Computed values

When In2Mg2S5 in P-3m1 is calculated with r²SCAN+rVV10, the ρ_calc is 3.64 g/cm^3, the signed distance to the hull of all other phases (positive above) is 41 meV atom⁻¹ and the cohesive energy is 3.86 eV/atom.
When S2Sc3Se in Immm is calculated with DFT-PBEsol, the ρ_calc is 4.29 g/cm^3, the signed distance to the hull of all other phases (positive above) is 60 meV atom⁻¹ and the electronic density of states at the Fermi level N(E_F) is 0.52 per eV per atom.
We ran DFT-r2SCAN on Tm5Al2O2 in Imma and found that its ρ_calc is 8.04 g/cm^3, its signed distance to the hull of all other phases (positive above) is 119 meV atom⁻¹ and its electronic density of states at the Fermi level N(E_F) is 0.42 per eV per atom.
When cryolite-type F6GaNa3 is calculated with DFT-r2SCAN, the ρ_calc is 3.48 g/cm^3, the signed distance to the hull of all other phases (positive above) is -39 meV atom⁻¹ and the cohesive energy is 4.16 eV/atom.
When GaGePSr2 in Cmc2_1 is calculated with r²SCAN+rVV10, the ρ_calc is 4.27 g/cm^3, the signed distance to the hull of all other phases (positive above) is 22 meV atom⁻¹, the cohesive energy is 3.80 eV/atom and the electronic density of states at the Fermi level N(E_F) is 0.06 per eV per atom.
We ran DFT-r2SCAN on La4O4SeS2 in Amm2 and found that its ρ_calc is 5.60 g/cm^3, its signed distance to the hull of all other phases (positive above) is 2 meV atom⁻¹ and its cohesive energy is 6.37 eV/atom.
We ran DFT-r2SCAN on Cu2In2MgS5 in C222_1 and found that its ρ_calc is 4.18 g/cm^3, its signed distance to the hull of all other phases (positive above) is 12 meV atom⁻¹ and its cohesive energy is 3.74 eV/atom.
We ran r²SCAN+U on BaMn2O4 in P2_1/c and found that its ρ_calc is 5.18 g/cm^3 and its signed distance to the hull of all other phases (positive above) is 8 meV atom⁻¹.
When Ba2NiO6U in Fm-3m is calculated with r²SCAN+U, the ρ_calc is 7.61 g/cm^3 and the signed distance to the hull of all other phases (positive above) is -7 meV atom⁻¹.
We ran DFT-r2SCAN on L12 NbRu3 and found that its ρ_calc is 11.33 g/cm^3, its signed distance to the hull of all other phases (positive above) is 46 meV atom⁻¹, its cohesive energy is 6.46 eV/atom and its electronic density of states at the Fermi level N(E_F) is 1.03 per eV per atom.
When Ga10MgO16 in R3m is calculated with DFT-r2SCAN, the ρ_calc is 5.78 g/cm^3, the signed distance to the hull of all other phases (positive above) is 28 meV atom⁻¹ and the cohesive energy is 4.94 eV/atom.
When Cu2Se2Tl in I4/mmm is calculated with r²SCAN+rVV10, the ρ_calc is 7.86 g/cm^3, the signed distance to the hull of all other phases (positive above) is -48 meV atom⁻¹, the cohesive energy is 3.52 eV/atom and the electronic density of states at the Fermi level N(E_F) is 0.43 per eV per atom.
We ran r²SCAN+U on H3NiO7STb in Pnma and found that its ρ_calc is 4.65 g/cm^3 and its signed distance to the hull of all other phases (positive above) is -17 meV atom⁻¹.
As measured, Nd2Pd2O5 (P42/m) has a density of 8.074 g/cm³ (X-ray density, X-ray powder diffraction). We ran r²SCANh on Nd2Pd2O5 in P42/m and found that its ρ_calc is 8.00 g/cm^3 and its signed distance to the hull of all other phases (positive above) is -56 meV atom⁻¹.
When Sb8Se3 in R-3m is calculated with r²SCAN+D4, the ρ_calc is 6.21 g/cm^3, the signed distance to the hull of all other phases (positive above) is 22 meV atom⁻¹ and the electronic density of states at the Fermi level N(E_F) is 0.06 per eV per atom.
When AgZn5 in P-62m is calculated with DFT-PBEsol, the ρ_calc is 8.43 g/cm^3, the signed distance to the hull of all other phases (positive above) is -10 meV atom⁻¹ and the electronic density of states at the Fermi level N(E_F) is 0.15 per eV per atom.
We ran r²SCAN+rVV10 on GaHgSbTe in R3m and found that its ρ_calc is 6.88 g/cm^3, its signed distance to the hull of all other phases (positive above) is 29 meV atom⁻¹, its cohesive energy is 2.45 eV/atom and its electronic density of states at the Fermi level N(E_F) is 0.00 per eV per atom.
When Nb2OsB2 in P4/mnc is calculated with DFT-r2SCAN, the ρ_calc is 11.06 g/cm^3, the signed distance to the hull of all other phases (positive above) is 24 meV atom⁻¹, the cohesive energy is 7.34 eV/atom and the electronic density of states at the Fermi level N(E_F) is 0.45 per eV per atom.
When CdIn2GeAs4 in I-42m is calculated with r²SCAN+rVV10, the ρ_calc is 5.59 g/cm^3, the signed distance to the hull of all other phases (positive above) is 6 meV atom⁻¹ and the cohesive energy is 3.11 eV/atom.
We ran DFT-r2SCAN on O4Sm2Sr in Fd-3m and found that its ρ_calc is 5.98 g/cm^3 and its signed distance to the hull of all other phases (positive above) is 37 meV atom⁻¹.
When Ta3FeRu2 in Cmmm is calculated with DFT-r2SCAN, the ρ_calc is 14.43 g/cm^3, the signed distance to the hull of all other phases (positive above) is 20 meV atom⁻¹, the cohesive energy is 7.16 eV/atom and the electronic density of states at the Fermi level N(E_F) is 0.47 per eV per atom.
We ran r²SCAN+rVV10 on BBr5Ho4 in C2/m and found that its ρ_calc is 6.79 g/cm^3, its signed distance to the hull of all other phases (positive above) is 2 meV atom⁻¹ and its electronic density of states at the Fermi level N(E_F) is 0.37 per eV per atom.
We ran r²SCAN+rVV10 on HgMgTe2 in R3m and found that its ρ_calc is 5.86 g/cm^3, its signed distance to the hull of all other phases (positive above) is 11 meV atom⁻¹ and its cohesive energy is 2.48 eV/atom.
When Ta5V in Cmmm is calculated with DFT-r2SCAN, the ρ_calc is 15.13 g/cm^3, the signed distance to the hull of all other phases (positive above) is 56 meV atom⁻¹, the cohesive energy is 7.39 eV/atom and the electronic density of states at the Fermi level N(E_F) is 1.05 per eV per atom.